Simulation summary

BiNa<sub>6</sub>K<sub>6</sub>As<sub>3</sub> [Cm] / PET-MAD-S 1.6 (machine-learned potential) / shear modulus (Hill average): 10.37 GPa / Young's modulus (Hill average): 25.69 GPa / Poisson's ratio (Hill average): 0.239 / longitudinal speed of sound in a polycrystal: 3.408 km/s / transverse speed of sound in a polycrystal: 1.997 km/s / elastic Debye temperature: 207.2 K
ScY<sub>5</sub>Sb<sub>6</sub> [C2/m] / PET-OMat-S (machine-learned potential) / shear modulus (Hill average): 31.02 GPa / Young's modulus (Hill average): 79.01 GPa / Poisson's ratio (Hill average): 0.274 / longitudinal speed of sound in a polycrystal: 4.149 km/s / transverse speed of sound in a polycrystal: 2.316 km/s / elastic Debye temperature: 249.3 K
AlZn<sub>2</sub>Y<sub>4</sub> [R-3m] / MACE-MPA-0 (machine-learned potential) / shear modulus (Hill average): 21.92 GPa / Young's modulus (Hill average): 57.52 GPa / elastic constant C11: 83.53 GPa / elastic constant C12: 45.28 GPa / elastic constant C13: 29.15 GPa / elastic constant C33: 85.35 GPa
MoMgN<sub>2</sub> [R-3m], on the lattice of MgTiN2 / SevenNet-0 (machine-learned potential) / shear modulus (Hill average): 78.76 GPa / Young's modulus (Hill average): 216.7 GPa / elastic constant C11: 359.6 GPa / elastic constant C12: 212.8 GPa / elastic constant C13: 266.6 GPa / elastic constant C33: 443.8 GPa
SrRu2Se6 [P-31m] / MACE-MPA-0 (machine-learned potential) / shear modulus (Hill average): 23.06 GPa / Young's modulus (Hill average): 61.45 GPa / elastic constant C11: 107.8 GPa / elastic constant C12: 70.18 GPa / elastic constant C13: 34.43 GPa / elastic constant C33: 77.72 GPa
PtRu<sub>9</sub> [P-6m2] / MACE-MPA-0 (machine-learned potential) / shear modulus (Hill average): 189.2 GPa / Young's modulus (Hill average): 477.5 GPa / elastic constant C11: 636.8 GPa / elastic constant C12: 202.2 GPa / elastic constant C13: 186.3 GPa / elastic constant C33: 592.1 GPa
SrCaPt2O6 [C2/m] / SevenNet-0 (machine-learned potential) / shear modulus (Hill average): 59.18 GPa / Young's modulus (Hill average): 155.5 GPa / Poisson's ratio (Hill average): 0.314 / longitudinal speed of sound in a polycrystal: 5.133 km/s / transverse speed of sound in a polycrystal: 2.675 km/s / elastic Debye temperature: 385.8 K
ZnCd₃STeSe₂ [#38] / Stillinger-Weber (force field) / shear modulus (Hill average): 29.27 GPa / Young's modulus (Hill average): 75.11 GPa / Poisson's ratio (Hill average): 0.283 / longitudinal speed of sound in a polycrystal: 4.176 km/s / transverse speed of sound in a polycrystal: 2.298 km/s / elastic Debye temperature: 254.3 K